Within rev-vdW-DF2, orthorhombic WMoSeTe3 [Pmm2, no. 25] is found to have an average bond length from W to its 6 closest atoms of 2.678 Å.